Simulation summary

PBEsol ΔSCF on r2SCAN+rVV10 geometries predicts that an N atom (bonded to 2 C and Hf) of intact adsorbed HfCp(NMe2)3 on bare monoclinic HfO2(001) (coverage 0.95 per nm²) (remark: not checked against measurements; the surface is metastable, as it has a lower form; partly dissociated, with a bond stretched by over 18%; a bond of the surface opens) has a core-level N 1s binding-energy shift relative to N bonded to 2 C and Hf in gaseous HfCp(NMe2)3, a mean over 3 such atoms of -0.24 eV.